Calculated properties

Crystal & Method & Formation energy from the elements [eV/atom] \\
\hline
chalcopyrite MgGeP₂ & LDA & -0.30 \\